Calculated properties

aqueous oxidation of the Ge-Ge bond of Ge(GeH3)(SiH3)(OH)-GeH3 (a cluster model of SiGe) by peracetic acid, 3 further explicit waters, etchant at 1 mol/L, one-step oxidation; ωB97M-V/SMD//B3LYP-D4 (remark: this method missed its lab check; B3LYP-D4 and ωB97M-V disagree, so the saddle may be misplaced; probably too high, as this functional overestimates saddles with a long O-O bond; ωB97M-V's barriers for Ge and SiGe are far above those from measured etch rates); Gibbs free energy of activation ΔG‡ at 25 °C for the greatest climb from the reactants or any previously reached minimum 131.6 kJ/mol; log₁₀(k_TST/s⁻¹) per bond (25 °C, [etchant] = 1 M) -10.3; Eyring log(k_2/M⁻¹ s⁻¹) per bond at 25 °C and infinite dilution -10.3
rupture of the Al–O bond of Al(OH)₂(H₂O)-OAl(OH)₂(H₂O) (a molecular model of Al₂O₃) on attack by acetic acid in water, 3 further explicit waters, etchant at 1 mol/L, a path on which the metal first binds the new group; ωB97M-V/C-PCM//B3LYP-D4 (remark: this method missed its lab check; the metal has fewer neighbors than in many solids, so may react far more easily than its film; the metal may hold too few waters; ωB97M-V's barriers on metals are below measured ones; forms with a further bridge, which can be much lower, were left out); Gibbs free energy of activation ΔG‡ at 25 °C for the greatest climb from the reactants or any previously reached minimum 51.1 kJ/mol; log₁₀(k_TST/s⁻¹) per bond (25 °C, [etchant] = 1 M) 3.8
acid hydrolysis of the Si–N bond in the silicon nitride cluster model Si(NH₂)₃-N(SiH₃)₂ by H₃O⁺ in aqueous solution, 3 further explicit waters, etchant at 1 mol/L, associative path; ωB97M-V/C-PCM//B3LYP-D4 (remark: this method missed its lab check; probably overstates the barrier, as another protonated group would leave first; ωB97M-V's Si-N barriers are far below those from measured etch rates); Gibbs free energy of activation ΔG‡ at 25 °C for the greatest climb from the reactants or any previously reached minimum 83.0 kJ/mol; log₁₀(k_TST/s⁻¹) per bond (25 °C, [etchant] = 1 M) -1.7
Si-O bond-breaking step in wet etching of low-k SiCOH (modeled by the Si(CH₃)(OH)₂-OSiH₃ cluster) by NH₃ in water, 3 further explicit waters, etchant at 1 mol/L, associative path; ωB97M-V/C-PCM//B3LYP-D4 (remark: this method missed its lab check); Gibbs free energy of activation ΔG‡ at 25 °C for the greatest climb from the reactants or any previously reached minimum 116.9 kJ/mol; log₁₀(k_TST/s⁻¹) per bond (25 °C, [etchant] = 1 M) -7.7
Si-Si bond cleavage in SiHF₂-SiH₃ (a cluster model of silicon) by OH⁻ in aqueous solution, 3 further explicit waters, etchant at 1 mol/L, associative path; r²SCAN-D4/SMD//B3LYP-D4 (remark: this method missed its lab check); Gibbs free energy of activation ΔG‡ at 25 °C for the greatest climb from the reactants or any previously reached minimum 42.5 kJ/mol; log₁₀(k_TST/s⁻¹) per bond (25 °C, [etchant] = 1 M) 5.3
Si-Si bond cleavage in SiH₂(OH)-SiF₃ (a cluster model of silicon) by HF₂⁻ in aqueous solution, 3 further explicit waters, etchant at 1 mol/L, an alternative to the lowest path found, associative path; LC-ωPBE-D3(BJ)/SMD//B3LYP-D4 (remark: this method missed its lab check); Gibbs free energy of activation ΔG‡ at 25 °C for the greatest climb from the reactants or any previously reached minimum 41.8 kJ/mol
aqueous cleavage of the Si-O bond of Si(CH=CH2)(OH)2-OSiH3 (a cluster model of a low-k film or a silane's monolayer) by HF with H3O⁺, 3 further explicit waters, etchant at 1 mol/L, its parts already together, associative path; LC-ωPBE-D3(BJ)/SMD//B3LYP-D4 (remark: this method missed its lab check); Gibbs free energy of activation ΔG‡ at 25 °C for the greatest climb from the reactants or any previously reached minimum 68.7 kJ/mol; log10(k_Eyring/s⁻¹) per bond at 25 °C with 1 mol/L pre-associated etchant 0.7
aqueous cleavage of the Si-Si bond of SiF-Si under the dimer of a nine-atom cage cut from Si(100) and capped with H (a cluster model of silicon) by F⁻, 3 further explicit waters, etchant at 1 mol/L, associative path; ωB97M-V/SMD//B3LYP-D4 (remark: this method missed its lab check; rough, as its top isn't a saddle); Gibbs free energy of activation ΔG‡ at 25 °C for the greatest climb from the reactants or any previously reached minimum 62.6 kJ/mol; log₁₀(k_TST/s⁻¹) per bond (25 °C, [etchant] = 1 M) 1.8; Eyring log(k_2/M⁻¹ s⁻¹) per bond at 25 °C and infinite dilution 1.8
the aqueous cleavage of the Si-Si bond of SiH(OSiH3)(SiH3)-SiH3 (a cluster model of silicon's native oxide) by OH⁻, 3 further explicit waters, etchant at 1 mol/L, associative path; LC-ωPBE-D3(BJ)/SMD//B3LYP-D4 (remark: this method missed its lab check; rough, as its top isn't a saddle); Gibbs free energy of activation ΔG‡ at 25 °C for the greatest climb from the reactants or any previously reached minimum 38.1 kJ/mol; log₁₀(k_TST/s⁻¹) per bond (25 °C, [etchant] = 1 M) 6.1
Si–Si backbond rupture by HF in an aqueous medium at a Si(100) site modeled as SiHF-Si on an edge of a Si10 cage with H termination, 3 further explicit waters, etchant at 1 mol/L, associative path; PBE0-D3(BJ)/SMD//B3LYP-D4 (remark: this method missed its lab check; B3LYP-D4 and ωB97M-V disagree, so the saddle may be misplaced); Gibbs free energy of activation ΔG‡ at 25 °C for the greatest climb from the reactants or any previously reached minimum 76.7 kJ/mol; log₁₀(k_TST/s⁻¹) per bond (25 °C, [etchant] = 1 M) -0.6
the aqueous cleavage of the P-O bond of [PH(O)2-OPH(O)2]²⁻ by water, 3 further explicit waters, in pure water, an alternative to the lowest path found, direct path with no adduct; ωB97M-V/SMD//B3LYP-D4 (remark: this method missed its lab check; continuum solvation is poor at so high a charge); Gibbs free energy of activation ΔG‡ at 25 °C for the greatest climb from the reactants or any previously reached minimum 131.2 kJ/mol
Si-O bond-breaking step in wet etching of low-k SiCOH (modeled by the Si(CH₃)₂(OH)-OSiH₃ cluster) by H₃PO₄ in water, 3 further explicit waters, etchant at 1 mol/L, an alternative to the lowest path found, associative path; ωB97M-V/C-PCM//B3LYP-D4 (remark: this method missed its lab check); Gibbs free energy of activation ΔG‡ at 25 °C for the greatest climb from the reactants or any previously reached minimum 123.7 kJ/mol
aqueous-phase Si–O bond scission in the SiO₂ cluster model SiF₃-OSiH₃ by HF in the presence of HCl, 3 further explicit waters, etchant at 1 mol/L, its parts already together, an alternative to the lowest path found, associative path; DLPNO-CCSD(T)/CBS//B3LYP-D4 plus ωB97M-V/SMD solvation (remark: this method missed its lab check); Gibbs free energy of activation ΔG‡ at 25 °C for the greatest climb from the reactants or any previously reached minimum 46.7 kJ/mol
the aqueous cleavage of the Si-Si bond of SiH(SiH3)(OH)-SiH3 (a cluster model of silicon) by water, 3 further explicit waters, in pure water, associative path; ωB97M-V/C-PCM//B3LYP-D4 (remark: this method missed its lab check); Gibbs free energy of activation ΔG‡ at 25 °C for the greatest climb from the reactants or any previously reached minimum 110.9 kJ/mol; per-bond log10 TST rate (rate in s⁻¹) in water alone at T = 25 °C -6.6
the aqueous cleavage of the Si-N bond of Si(CH3)(NH2)2-NHSiH3 (a cluster model of SiCN) by acid hydrolysis with H3O⁺, 3 further explicit waters, etchant at 1 mol/L, associative path; PBE0-D3(BJ)/SMD//B3LYP-D4 (remark: this method missed its lab check; probably overstates the barrier, as another protonated group would leave first; ωB97M-V's Si-N barriers are far below those from measured etch rates); activation free energy at 25 °C (largest rise from the reactants or any earlier minimum, on or off the pathway) 62.6 kJ/mol; log₁₀(k_TST/s⁻¹) per bond (25 °C, [etchant] = 1 M) 1.8
the aqueous cleavage of the Si-N bond of Si(NHSiH3)(NH2)2-NH2 (a cluster model of silicon nitride) by water (helped by H3PO4), 3 further explicit waters, etchant at 1 mol/L, an alternative to the lowest path found, associative path; ωB97M-V/C-PCM//B3LYP-D4 (remark: this method missed its lab check; ωB97M-V's Si-N barriers are far below those from measured etch rates); Gibbs free energy of activation ΔG‡ at 25 °C for the greatest climb from the reactants or any previously reached minimum 41.3 kJ/mol